compound  space group  system  method  remark  result
trigonal CuLaS2  P3m1  under 2 GPa  DFT-r2SCAN  -  static dielectric constant 14.4
monoclinic ordered In0.75Ga0.25P0.5Sb0.5  Cm  -  DFT-HSE06  -  atomic volume 28.6 Å³ per atom
trigonal Nb5Ta4  P-3m1  with the lattice vectors of Ta4W5  DFT-HSE06  -  calculated E_gap 0.00 eV
tetragonal ordered Ba0.5Ca0.5Y2  P4/mmm  -  SevenNet-0 (machine-learned potential)  -  C44 6.20 GPa; Poisson's ratio νH in the Hill approximation 0.378; isotropic aggregate VP 2.997 km/s; polycrystalline transverse sound velocity 1.327 km/s; Debye temperature from elastic wave velocities 132.7 K
tetragonal AgAl2NaS4  I-4  (001) biaxial strain, ε = +1%  N12  -  atomic volume 21.4 Å³ per atom
Ag2ZnSiS4  I-42m  -  DFT-HSE06  -  atomic volume 21.0 Å³ per atom
rhombohedral Cd4S5Te2Zn3  R3m  (0001) biaxial strain, ε = +0.5%  PET-OMat-S+D3(BJ) (machine-learned potential)  -  atomic volume 25.1 Å³ per atom
tetragonal InNb5  P4/mmm  (001) biaxial strain, ε = +2.4%  DFT-HSE06  -  lowest Γ-point phonon frequency excluding acoustic modes (imaginary reported as negative) 91.46 1/cm
monoclinic ordered Zr0.5Ti0.5Se3  Pm  -  GFN1-xTB (tight binding)  -  DOS within ~0.4 eV of EF 0.540 states/eV per atom; maximum phonon frequency at Γ (simulation cell) 273.1 1/cm
orthorhombic Li2NaRh3Sn3Zr3  Imm2  under 12 GPa  r2SCAN+rVV10+SOC  -  atomic volume 15.7 Å³ per atom
orthorhombic AuCaCsTe2  Cmme  -  DFT (LDA)  -  atomic volume 35.7 Å³ per atom
monoclinic CdS2Sn  C2/m  ε_biax = +2.4% in the (001) plane, all other strains zero  CHGNet 0.3.0 (machine-learned potential)  -  strain energy Es 9.058 meV/atom; avg. in-plane stress (+ = tension) 2.192 GPa
tetragonal Fe4Ni5  I4/mmm  -  EAM (force field)  -  B0 144 GPa
hexagonal Al3Nb2Pt  P6_3/mmc  -  OFR2  -  atomic volume 15.4 Å³ per atom
tetragonal ordered Zn0.2Mg0.8Se0.4Te0.6  I-4m2  -  MACE-MPA-0 (machine-learned potential)  -  C44 22.20 GPa; Poisson's ratio νH in the Hill approximation 0.331; isotropic aggregate VP 4.059 km/s; polycrystalline transverse sound velocity 2.038 km/s; Debye temperature from elastic wave velocities 218.1 K
tetragonal Al3Cu3MoNb  P4mm  -  PET-OMAD-S (machine-learned potential)  -  atomic volume 14.0 Å³ per atom
hexagonal ordered LaAg3Al0.5Ga1.5  P-6m2  -  PET-OMat-S (machine-learned potential)  -  C44 32.33 GPa; Poisson's ratio νH in the Hill approximation 0.333; isotropic aggregate VP 3.705 km/s; polycrystalline transverse sound velocity 1.856 km/s; Debye temperature from elastic wave velocities 225.4 K
tetragonal ordered Cs0.5Rb0.5CdP  P4mm  (001) biaxial strain, ε = +1.6%  DFT-HSE06  -  lattice constant a 4.613 Å; cell length c 8.376 Å; mass per unit volume 4.705 g/cm^3; average nearest-neighbor distance 3.015 Å; d_min(P–first shell) 2.743 Å; maximum distance from P to its first-shell neighbors 2.756 Å
cubic ordered Hf0.75Ti0.25C  Pm-3m  -  HSE03  -  calculated E_gap 0.00 eV
orthorhombic Co2Si2Zr  Fmmm  -  DFT-PBEsol  -  atomic volume 13.1 Å³ per atom
tetragonal Ga2InZr  P4/mmm  -  DFT-PBEsol  doubtful  average electron speed at the Fermi level 6.376 10⁵ m/s
Al2Tl2SSe3  P3m1  -3% biaxial strain in the (0001) plane, other dimensions held  PET-OMat-S (machine-learned potential)  without LO-TO splitting  ω_max(Γ) 395 1/cm
trigonal Ca2Se3Sr  P-3m1  -  DFT-PBEsol  -  lowest Γ-point phonon frequency excluding acoustic modes (imaginary reported as negative) 86.20 1/cm; average electronic part of the relative permittivity 5.710; average lattice thermal conductivity at 300 K 7.854 W/mK; κL perpendicular to c at 300 K 7.840 W/mK; κL,c(300 K) 7.881 W/mK; mean κ_lat of the monoisotopic crystal at T = 300 K 8.308 W/mK
SrCaSi  P42/mmc  -  DFT-PBEsol  -  E_form -0.38 eV per atom
trigonal C5Si7  P31m  -  PET-OMAD-S (machine-learned potential)  -  Voigt–Reuss–Hill shear modulus 149.0 GPa; VRH-averaged elastic modulus E 350.3 GPa; maximum phonon frequency at Γ (simulation cell) 815.8 1/cm; ΔH_mix from the P63/mmc end members Si and C -59.60 meV/atom; Poisson's ratio νH in the Hill approximation 0.175; theoretical Vickers hardness (Hv, empirical model) 22.50 GPa
orthorhombic Cd2In2S8Zn3  F222  (001) biaxial strain, ε = -3.6%  DFT-HSE06  -  calculated E_gap 2.30 eV
tetragonal CuLa4Zn  P4/mmm  -  PET-OMAD-S (machine-learned potential)  doubtful: it relaxed to a cell whose proportions differ from the given one's by over 8%  atomic volume 26.8 Å³ per atom
rhombohedral ordered Cd0.2Hg0.4Zn0.4Te  R3m  -  r2SCAN+D3(BJ)  -  E_form -0.36 eV per atom
tetragonal PtZn3  I4/mmm  -  DFT-PBEsol  -  DOS within ~0.2 eV of EF 0.226 states/eV per atom; average electron speed at the Fermi level 9.575 10⁵ m/s; direction-averaged Drude plasma frequency 6.642 eV; basal-plane Drude plasma energy ħω_p 7.266 eV; intraband plasma frequency ωp (E ∥ c) 5.172 eV; ρ0λ averaged over transport directions 11.54 10⁻¹⁶ Ω m²
trigonal Al5As4InP2  P3m1  -  SOGGA11-X  -  calculated E_gap 3.93 eV
GaAl2P3  I-4m2  at 0.5 GPa  DFT-r2SCAN  -  atomic volume 20.3 Å³ per atom
monoclinic Cl2Pb3S2  C2/m  -  DFT-PBEsol  -  polycrystalline transverse sound velocity 1.192 km/s; Debye temperature from elastic wave velocities 126.7 K